Calculations on a germanium dangling bond back-bonded to three germanium atoms near the interface of GeO2 with Ge(001) (0.9 Å into the Ge from interface 1, total charge 0, reaction: Ge• + H2O → Ge-OH + H) with LC-ωPBE (remark: one path at one site in one model; the bonds that change differ from those named; the released atom ends up bonded, not free; an end point may not be fully relaxed; may include a change elsewhere in the stack; more than one step, with one saddle converged; not checked against measurements) yield an ETS − E(DB⁰) − E(H2O, gas) of 1.88 eV.
With LAK on r2SCAN+rVV10 geometries, we obtain for P-doped 2H-MoTe2 (P63/mmc) with 1.56% of Te sites substituted (4.1×10²⁰ cm⁻³) (ordered uncharged dopants in a bulk layered crystal, r2SCAN+rVV10-optimized lattice of the undoped material, spin-orbit effects ignored) (remark: not checked against measurements) an energy of the K conduction valley above the CBM, undoped host of 0.171 eV, a change on doping in the energy of the conduction valley at K relative to the band edge of -0.031 eV and an E_VBM − Ev(K) in the undoped host of 0.025 eV.
Calculations on Co on Mg's site in MgZnSe2 (P-4m2) (an ordered alloy) with r2SCAN+rVV10 with HSE06 band edges (remark: this method missed its lab check) yield a maximum stable charge state of 1 e and a lowest stable charge state q of -1 e.
With r2SCAN+rVV10, we obtain for Ca-doped tetragonal (P42/nmc) Hf0.25Zr0.75O2 with Ca on 6.25% of cation sites and compensating vacancies on 3.12% of O sites (fully relaxed, single Zr23Hf7Ca2O62 SQS) (remark: not checked against measurements; the tetragonal cell is distorted, and is tetragonal only on average) a calculated E_gap (counting any defect levels) of 4.43 eV.
Calculations on a Si atom (in H8NSi3; bonded to 3 H and N) of reacted trisilylamine (split into H8NSi3 (on Cu) and H (on Cu)) on adsorbate-free Cu (100) facet (areal coverage of 0.99 per square nanometer) with r2SCAN+rVV10 (remark: other products may be lower) yield a distance from Si to its nearest bonded H neighbour of 1.48 Å, a max. Si-H bond distance of 1.54 Å, a bonded Si–N distance of 1.75 Å and a height z (z = 0 at the top heavy atom of the adsorbate-free surface) of 2.7 Å.
With r2SCAN meta-GGA, we obtain for an In atom (bonded to 6 O; to 5 O without the defect; 2.54 Å from the defect) at interstitial H (charge -1; as a hydroxyl; nearest metals Zn at 2.1 Å, Zn at 2.3 Å, Zn at 2.4 Å, In at 2.5 Å and In at 2.7 Å) in amorphous indium gallium zinc oxide with an atomic ratio of In:Ga:Zn = 2:1:3 (remark: not checked against measurements; a learned potential made the glass; the structure isn't a minimum in HSE06; metals trap two of the electrons, and in HSE06 such forms are almost never as stable as charge +1; includes a lasting rearrangement of the glass; without the cell's charged background, about 0.2 eV higher per unit of positive charge; with the core hole its sign may differ) an In 1s binding energy shift without final-state effects, relative to the In average in the defect-free film of 0.13 eV and an initial-state In 1s core-level shift (CLS) from the same atom's binding energy in the pristine structure of 0.10 eV.
Calculations on the (Li(Ga)–Fe(Ga)) defect complex in monoclinic gallium oxide (charge 0, spin 5/2, on the Ga site with 4 O at a mean 1.84 Å and the Ga site with 6 O at a mean 2.00 Å, about C1 symmetry, nucleus: Li with 4 O at 1.81 to 2.00 Å, part of the defect, 3.27 Å from the atom with the most spin) with PBEsol on HSE06 geometries (remark: not a gapped ground state in this method) yield a ⁷Li Fermi contact coupling A_iso of -0.13 MHz, a ⁷Li dipolar hyperfine coupling T (A∥ = a_iso + 2T) of -0.48 MHz, a nuclear quadrupole coupling constant of lithium-7 of 0.14 MHz and a site spin magnetisation (Voronoi-cell integration) of 0.002 electrons.
With rev-vdW-DF2 with HSE06 band edges, we obtain for Fe on Ga's site in Ga7AlAs8 (F-43m) (an ordered alloy, on the 24g site with 4 As neighbours at a mean 2.46 Å, with the pure elements as reservoirs) (remark: not checked against measurements) a ΔHf (EF = E_VBM + Eg/2) of 1.80 eV and a most stable charge state with the Fermi level at midgap of -1 e.
Calculations on the (H(i)–Ca(Hf)) defect complex in monoclinic hafnium oxide (P21/c, No. 14) (μ_tot(q = +1) = 0 μB, μ_tot(q = 0) = 1 μB, q = 0 in a metastable atomic configuration) with HSE06 hybrid DFT (remark: one charge is never the lowest (negative U); such energies were too low in their lab check) yield a vertical photoluminescence energy for electron capture at charge +1 of 0.24 eV.
With r2SCAN meta-GGA, we obtain for an In atom (bonded to 5 O; 2.58 Å from the defect) at an O vacancy with one H 2.2 Å away (charge -1; as H on metal; the missing O was bonded to 1 In, 1 Ga and 2 Zn; the metals nearest to the vacant site are Zn at 1.4 Å, Ga at 1.5 Å, Zn at 2.0 Å, In at 2.4 Å and Zn at 3.4 Å) in amorphous indium gallium zinc oxide with an atomic ratio of In:Ga:Zn = 4:2:3 (remark: such values missed their lab check, which had only other elements; a learned potential made the glass; it may ionize in a larger cell; metals trap two of the electrons, and in HSE06 such forms are almost never as stable as charge +1) a nuclear quadrupole interaction constant C_Q(¹¹⁵In) of -159 MHz and a quadrupolar asymmetry of 0.71.
With vdW-DF2, we obtain for CF adsorbed on bare cubic TaN(100), distorted (coverage 0.65 per nm², reacted: split into C (on N and Ta) and F (on Ta), 1 C-F bond opened) (remark: the same calculation in r2SCAN+rVV10 missed its lab check; the clean slab has a lower form in this method; the thin slab distorts; the surface is metastable, as it has a lower form; other products may be lower) a reactive adsorption energy E_ads vs. gas-phase adsorbate (more negative = stronger binding) of -6.78 eV.
With harmonic transition-state theory on rev-vdW-DF2, we obtain for cyclo[C(CH3)(SiCl3)CHCHCHCH]* splitting into (MeCp)* and SiCl3* on ScSi(010) (Sc/Si termination, axes c < a < b) (remark: this method missed its lab check on barriers; the path may rise further; the barrier may be far too high, as the path may not begin at the reactant's lowest pose; only an estimate, as no saddle converged) a log10 k_fwd (s⁻¹) at 200 °C of 10.3, a log10 k_fwd (s⁻¹) at 300 °C of 10.7, a log10 k_fwd (s⁻¹) at 400 °C of 11.1, a common logarithm of the rate constant of the back reaction in s⁻¹ per site, at 300 °C and unit coverages of -16.6 and a log10 of the reactive sticking coefficient at 300 °C of 0.0.
With transition-state theory on RPBE//r2SCAN+rVV10, we obtain for the reaction La-O-H* + Zr(NMe2)4 → La-O-Zr(NMe2)3* + HNMe2 (next cycle's ligand exchange; following O-H* + LaCp3 → O-La(C5H5)2* + CpH and then O-La(C5H5)2* + H2O → O-La(C5H5)(OH)* + CpH and then O-La(C5H5)(OH)* + H2O → O-La(OH)2* + CpH; the grafted La is bonded to two O and two OH of the surface) on (101) surface of α-cristobalite SiO2 with 4.9 Q³ silanols per nm² (calculated in a cell of 1.63 square nanometers) (remark: r2SCAN+rVV10 missed its lab check on barriers; a barrierless path may exist; a lower path may exist; other bonds change too; the starting surface has a lower form) a base-10 log of the elementary-step rate constant, in s⁻¹, from the adsorbed initial state at 100 °C of 5.9, a base-10 log of the elementary-step rate constant, in s⁻¹, from the adsorbed initial state at 200 °C of 7.2, a base-10 log of the elementary-step rate constant, in s⁻¹, from the adsorbed initial state at 300 °C of 8.0 and a base-10 log of the elementary-step rate constant, in s⁻¹, from the adsorbed initial state at 400 °C of 8.6.
With HSE06 hybrid DFT, we obtain for the (O(N)–Al(Si)) defect complex in disilicon dinitride oxide (Cmc21, No. 36) (charge +1, spin 1/2, about C1 symmetry, nucleus: N with 2 Si at 1.76 to 1.78 Å and 1 Al at 1.90 Å, with the most spin) a nitrogen-14 hyperfine interaction tensor eigenvalue closest to zero of -11.3 MHz, a ¹⁴N principal hyperfine coupling constant (middle by magnitude) of -11.5 MHz, a principal ¹⁴N hyperfine coupling constant of largest magnitude of 96.5 MHz and a core polarisation term of the ¹⁴N isotropic HFCC of -35.6 MHz.
Calculations on an O atom (of a hydroxyl; neighbours In at 2.12 Å (which has 6 O), In at 2.14 Å (6 O); H at 0.978 Å; 0.98 Å from the defect) at interstitial H (charge +1; as a hydroxyl; nearest metals Zn at 2.3 Å, In at 2.5 Å, In at 2.6 Å, In at 2.8 Å and In at 2.9 Å) in non-crystalline In-Zn oxide of metal composition In:Zn = 1:2 with r2SCAN with half a core hole (remark: such values missed their lab check; a learned potential made the glass) yield a shift in the O K-edge absorption threshold with respect to the same atom without the defect of 2.00 eV and an O K-edge NEXAFS centroid shift referenced to the same atom without the defect of 1.48 eV.
With DFT-LDA, we obtain for polar orthorhombic HfO2 (space group Pca2_1) with 6.25% of the cations replaced by Y and 3.12% by W (no applied stress, random alloy modelled by one Hf29Y2WO64 SQS, single-domain, axis convention: 1 the longest axis, 3 parallel to P on the fluorite-referenced branch) (remark: not checked against measurements) a 33 component of the piezoelectric stress tensor e of -1.50 C/m², a 31 component of the piezoelectric stress tensor e of -1.36 C/m², a 32 component of the piezoelectric stress tensor e of -1.38 C/m², a 15 component of the piezoelectric stress tensor e of -0.15 C/m² and a 24 component of the piezoelectric stress tensor e of 0.73 C/m².
Calculations on aqueous [Pt(NO3)2(H2O)2] (square planar, singlet, ligand bound by 2 O; ligand, in any protonation state: nitrate) with ωB97M-V/SMD//B3LYP-D4 with no outer waters yield an intrinsic atomic orbital partial charge on platinum of 0.94 e, a mean intrinsic atomic orbital (IAO) charge per NO3 ligand of -0.66 e, an average IAO charge per water ligand of 0.19 e and a charge of the most positive hydrogen atom in the intrinsic atomic orbital basis of 0.452 e.
With DD-PBE0, we obtain for interstitial O in amorphous In-Ga-Zn-O with an In:Ga:Zn atomic ratio of 5:1:6 (at a site where it rests at charge 0 as a peroxide ion, with O bonded to In at 2.17 Å, Zn at 2.21 Å, In at 2.55 Å, and O bonded to In at 2.13 Å, In at 2.38 Å, In at 2.41 Å, Fermi level at the conduction band minimum, against ½O2) (remark: a learned potential made the glass; not checked against measurements, and a related check on crystals missed; one site in one model) a defect formation energy E^f[X^q] for q = -2 of -1.64 eV.
Calculations on a 6-atom Pd cluster on bare TiC(100) (lowest form found, unreacted with the surface) with r2SCAN+rVV10 (remark: this method missed its lab check) yield an energy per atom to break the cluster up completely into isolated adatoms on the surface of 0.47 eV, an energy cost of splitting off one atom as an isolated adatom of 0.73 eV, a binding energy per atom relative to free atoms (positive = bound) of 4.00 eV, a binding energy relative to separate adsorbed clusters of 4 and 2 atoms (positive if bound) of 0.81 eV and a binding energy relative to separate adsorbed clusters of 3 and 3 atoms (positive if bound) of 0.98 eV.
With rev-vdW-DF2, we obtain for MoCl4 adsorbed on Mo(321) precovered with 5.4 Si per nm² (1.11 nm² cell) (remark: this method missed its lab check on clean surfaces; it may split as it lands) a ΔE_ads (negative for stable adsorption) of -3.82 eV.
Calculations on a two-atom system of uncharged Lu and Hg in free space (lowest state found, referenced to the free atoms) with scalar-relativistic MP2 (remark: not checked against measurements) yield an interaction energy ΔE_int at 0.9 Å of 500.4 eV, an interaction energy ΔE_int at 1 Å of 305.7 eV, an interaction energy ΔE_int at 1.1 Å of 192.0 eV, an interaction energy ΔE_int at 1.2 Å of 123.4 eV, an interaction energy ΔE_int at 1.3 Å of 80.64 eV and an interaction energy ΔE_int at 1.4 Å of 53.40 eV.
With LC-ωPBE-D3(BJ)/SMD//B3LYP-D4, we obtain for the cleavage of the Mo–O bond by aqueous F⁻ in the MoO2(OH)-OMoO2OH cluster model of MoO3 (3 additional explicit water molecules, 1 M etchant, pathway in which the metal first binds the incoming group) (remark: this method missed its lab check; the metal has fewer neighbors than in many solids, so may react far more easily than its film; the metal may hold too few waters; ωB97M-V's barriers on metals are below measured ones; forms with a further bridge, which can be much lower, were left out) a Δ‡G at 25 °C (greatest increase from the reactants or any preceding local minimum) of 31.9 kJ/mol and a per-bond log10 TST rate (rate in s⁻¹) for 1 M etchant at T = 25 °C of 7.2.
With HSE06 on r2SCAN geometries, we obtain for an In atom (bonded to 5 O; 3.29 Å from the defect) at an O vacancy (charge +2; the missing O was bonded to 1 In and 1 Ga; nearest metals In at 2.3 Å, Zn at 2.9 Å, Ga at 3.1 Å, In at 3.2 Å and In at 3.3 Å) in amorphous InGaZnO4 (cooled at 3 K/ps) (remark: such values missed their lab check, which had only other elements; a learned potential made the glass; includes a lasting rearrangement of the glass) a nuclear quadrupole interaction constant C_Q(¹¹⁵In) of -213 MHz.
With r2SCAN molecular dynamics, we obtain for a recoiling Ga atom in GaP (F-43m) (bonded to 4 P, 144-atom cell at 0 K, kicked about 3° off [110], 38° from pointing at a bonded neighbour, on a line that passes 0.2 Å from the Ga atom 3.9 Å ahead) (remark: not checked against measurements) a displacement threshold Td for residual damage of any type of 13.7 eV and a TDE for Frenkel pair production (PKA or any other atom) of 13.7 eV.
Calculations on Ca on Bi's site in BiSbTe3 (P2/m) (an ordered alloy) with HSE06 hybrid DFT (remark: this method missed its lab check) yield a maximum stable charge state of 0.00 e and a lowest stable charge state q of -1 e.
With r2SCAN+rVV10, we obtain for a 5-atom Pd cluster on bare RuO2(110) (lowest form found, unreacted with the surface) (remark: this method missed its lab check; the slab's magnetism may be an artefact; this method wrongly makes the bulk metal magnetic) a formation energy per atom relative to the bulk metal of 0.98 eV.
Calculations on an ordered monolayer of the phosphonic acid C8H19O3P (R-PO(OH)2 → RPO3H* + ½ H2, R = octyl) on Ni(111) (clean surface) (3.21 molecules per square nanometre, with 1 in the computational cell) with rev-vdW-DF2 (remark: not checked against measurements) yield an energy change per molecule on reaction of the gas with the uncoated surface (negative if energy is released) of -2.02 eV, an energy change per unit area on reaction of the gas with the uncoated surface (negative if energy is released) of -6.5 eV/nm² and a surface work function prior to functionalisation of 5.38 eV.
With HSE06 on r2SCAN+rVV10 geometries, we obtain for zinc-doped Hf0.5Zr0.5O2 in the polar Pca2_1 phase, Zn on 3.12% of cation sites with compensating V_O on 1.56% of O sites ((111) film, +2% biaxial strain, Zr16Hf15ZnO63 SQS cell, homogeneous polarization switching via the tetragonal phase) (remark: not checked against measurements; the tetragonal structure is distorted) a ΔEsw (switching barrier) of 31.8 meV per formula unit.
Calculations on a freestanding 0.68-nm-thick (100)-oriented thin film of hafnium nitride (Fm-3m, No. 225) (3-layer slab) with PBEsol on rescaled r2SCAN geometries yield a g(EF), electronic density of states per atom at the Fermi level of 0.312 states/(eV atom).
Calculations on interstitial Mn in zinc-blende GaSb (F-43m) with r2SCAN+rVV10 with HSE06 band edges (remark: an unsure finite-size correction; a lower state may be missing; spin-orbit coupling matters here, and is left out; less sure for a partly filled d or f shell) yield a transition level ε(2+/+) measured from the VBM of 0.45 eV and a transition level ε(2+/+) measured down from the CBM of 0.43 eV.
Calculations on the gas-phase dissociative ionization e⁻ + GaH(NMe2) → GaH + NMe2⁺ (rearranged) + 2 e⁻ with r2SCAN-D4//ωB97X-D3(BJ) (remark: not checked against measurements) yield a 0 K thermochemical limit for the reaction of 7.69 eV.
With transition-state theory on r2SCAN+rVV10, we obtain for a single Au adatom at an A step (with a square microfacet) of Mg(0001) (remark: this method missed its lab check on barriers; the adatom is metastable, as it's lower once it enters or rearranges the surface; the prefactor is assumed, and may be tenfold off; only a scale, as the barrier is under 3 kT) an exchange rate per path for step descent at 25 °C of 5.4e+11 s⁻¹, an exchange rate per path for step descent at 100 °C of 5.9e+11 s⁻¹, an exchange rate per path for step descent at 250 °C of 6.5e+11 s⁻¹ and an exchange rate per path for step descent at 400 °C of 6.9e+11 s⁻¹.